DFT results

When EuO6P2Sr [P3m1, no. 156] is calculated with r2SCAN+U, with Eu²⁺ and U = 5 eV, the bottom of the unoccupied 4f states (r2SCAN+U) is 11.7 eV and the energy position of the topmost occupied 4f state from r²SCAN+U is 0.9 eV.

When EuF4Mg [Cmc2_1, no. 36] is calculated with r2SCAN+U, with Eu²⁺ and U = 5 eV, the bottom of the unoccupied 4f states (r2SCAN+U) is 15.2 eV and the energy position of the topmost occupied 4f state from r²SCAN+U is 4.3 eV.

When AsEuNi [P6_3/mmc, no. 194] is calculated with r2SCAN+U, with Eu²⁺ and U = 5 eV, the bottom of the unoccupied 4f states (r2SCAN+U) is 9.2 eV and the energy position of the topmost occupied 4f state from r²SCAN+U is -1.0 eV.

We ran r2SCAN+U, with Eu²⁺ and U = 5 eV on CuEuFS [P4/nmm, no. 129] and found that its bottom of the unoccupied 4f states (r2SCAN+U) is 10.1 eV and its energy position of the topmost occupied 4f state from r²SCAN+U is -0.5 eV.

When CaEuBe3O5 [P3] is calculated with r2SCAN+U, with Eu²⁺ and U = 5 eV, the bottom of the unoccupied 4f states (r2SCAN+U) is 12.7 eV and the energy position of the topmost occupied 4f state from r²SCAN+U is 2.3 eV.

We ran r2SCAN+U, with Eu²⁺ and U = 5 eV on BEu2HO3 [C2/m, no. 12] and found that its bottom of the unoccupied 4f states (r2SCAN+U) is 11.9 eV and its energy position of the topmost occupied 4f state from r²SCAN+U is 1.5 eV.

When EuCN2 [R-3m] is calculated with r2SCAN+U, with Eu²⁺ and U = 5 eV, the bottom of the unoccupied 4f states (r2SCAN+U) is 11.9 eV and the energy position of the topmost occupied 4f state from r²SCAN+U is 1.4 eV.

We ran r2SCAN+U, with Eu²⁺ and U = 5 eV on Eu2HF4 [R-3m] and found that its bottom of the unoccupied 4f states (r2SCAN+U) is 15.2 eV and its energy position of the topmost occupied 4f state from r²SCAN+U is 4.6 eV.

When Eu2O4Ti [I4/mmm, no. 139] is calculated with r2SCAN+U, with Eu²⁺ and U = 5 eV, the bottom of the unoccupied 4f states (r2SCAN+U) is 12.7 eV and the energy position of the topmost occupied 4f state from r²SCAN+U is 2.1 eV.

We ran r2SCAN+U, with Eu²⁺ and U = 5 eV on EuGaBS4 [P2] and found that its bottom of the unoccupied 4f states (r2SCAN+U) is 9.3 eV and its energy position of the topmost occupied 4f state from r²SCAN+U is -1.0 eV.

When rock-salt EuS is calculated with r2SCAN+U, with Eu²⁺ and U = 5 eV, the bottom of the unoccupied 4f states (r2SCAN+U) is 11.2 eV and the energy position of the topmost occupied 4f state from r²SCAN+U is 0.9 eV.

We ran r2SCAN+U, with Eu²⁺ and U = 5 eV on Eu4N2HBr [R-3m] and found that its bottom of the unoccupied 4f states (r2SCAN+U) is 10.5 eV and its energy position of the topmost occupied 4f state from r²SCAN+U is 0.6 eV.